triclinic Br₅Cs₃RbTl (P1) by r2SCAN → VRH shear modulus G 5.51 GPa, modulus of elasticity (Hill average) 14.42 GPa, max. Γ phonon freq. (computed cell) 90.13 cm-1, formation energy referenced to the I4 phases of Cs₄TlBr₅ and Rb₄TlBr₅ 3.452 meV atom⁻¹, νH 0.309, longitudinal wave speed cL in a polycrystal 2.230 km s⁻¹
cubic KLaO₆Si₂ (Fm3̄m) by MACE-MPA-0 (machine-learned potential) → VRH shear modulus G 144.2 GPa, modulus of elasticity (Hill average) 353.9 GPa, νH 0.227, longitudinal wave speed cL in a polycrystal 8.644 km s⁻¹, isotropic aggregate VS 5.138 km s⁻¹, elastic-constant Debye temperature TD 785.3 K
KNaPbHgCl6 (R3) by PET-MAD-S 1.6 (machine-learned potential) → VRH shear modulus G 5.40 GPa, modulus of elasticity (Hill average) 15.16 GPa, elastic tensor component C11 36.44 GPa, elastic tensor component C12 25.05 GPa, elastic tensor component C13 21.67 GPa, elastic tensor component C33 31.60 GPa
trigonal Ge₃SeTe₂ (P3m1) by PBEsol → VRH shear modulus G 32.36 GPa, modulus of elasticity (Hill average) 78.70 GPa, elastic tensor component C11 109.2 GPa, elastic tensor component C12 22.56 GPa, elastic tensor component C13 27.91 GPa
stannite-type copper zinc silicon selenide by PET-OMAD-S (machine-learned potential) → VRH shear modulus G 28.95 GPa, modulus of elasticity (Hill average) 76.46 GPa, elastic tensor component C11 94.59 GPa, elastic tensor component C12 59.20 GPa, elastic tensor component C13 59.26 GPa, elastic tensor component C33 94.98 GPa
Cu5Ag3 (Amm2) by MACE-MPA-0 (machine-learned potential) → VRH shear modulus G 29.20 GPa, modulus of elasticity (Hill average) 80.38 GPa, νH 0.377, longitudinal wave speed cL in a polycrystal 3.991 km s⁻¹, isotropic aggregate VS 1.776 km s⁻¹, elastic-constant Debye temperature TD 245.4 K
SrPbCl4 (R-3m), 1 + 1 superlattice by PET-OMat-S (machine-learned potential) → VRH shear modulus G 11.94 GPa, modulus of elasticity (Hill average) 32.20 GPa, νH 0.349, longitudinal wave speed cL in a polycrystal 3.525 km s⁻¹, isotropic aggregate VS 1.699 km s⁻¹, elastic-constant Debye temperature TD 184.6 K
orthorhombic MoNbPd₄ (Pmmm) by PET-OMAD-S (machine-learned potential) → VRH shear modulus G 95.93 GPa, modulus of elasticity (Hill average) 252.0 GPa, νH 0.314, longitudinal wave speed cL in a polycrystal 5.561 km s⁻¹, isotropic aggregate VS 2.898 km s⁻¹, elastic-constant Debye temperature TD 392.4 K
monoclinic Ge₃S₄Si (Cm) by r2SCAN+D3(BJ) → VRH shear modulus G 20.51 GPa, modulus of elasticity (Hill average) 49.65 GPa, max. Γ phonon freq. (computed cell) 531.3 cm-1, formation energy referenced to the Cmc21 phases of SiS and GeS -0.162 meV atom⁻¹, νH 0.210
BaSrAl4O8 (P1) by r2SCAN → VRH shear modulus G 44.14 GPa, modulus of elasticity (Hill average) 112.9 GPa, max. Γ phonon freq. (computed cell) 929.8 cm-1, νH 0.279, longitudinal wave speed cL in a polycrystal 6.151 km s⁻¹, isotropic aggregate VS 3.406 km s⁻¹
trigonal Cs₂LuS₄Sc (P3̄m1) by PBEsol → VRH shear modulus G 29.79 GPa, modulus of elasticity (Hill average) 74.31 GPa, elastic tensor component C11 85.70 GPa, elastic tensor component C12 28.78 GPa, elastic tensor component C13 27.20 GPa
Na2TlInF6 (R3) by SevenNet-0 (machine-learned potential) → VRH shear modulus G 11.86 GPa, modulus of elasticity (Hill average) 31.27 GPa, elastic tensor component C11 50.23 GPa, elastic tensor component C12 24.00 GPa, elastic tensor component C13 19.24 GPa, elastic tensor component C33 36.94 GPa